DFT results

DFT (PBE) gives CdZnSi2O6 (space group R3) (remark: doubtful) a directional harmonic mean hole mass ⟨1/m_h*⟩⁻¹ of 2.027 m₀.